crystal	case	method	shortest Ti_ads–Ni_surf bond distance [Å]
TiBr<sub>4</sub> adsorbate on a clean NiAl(110) substrate	associative (non-dissociative) adsorption at 1.08 nm⁻²	rev-vdW-DF2	2.28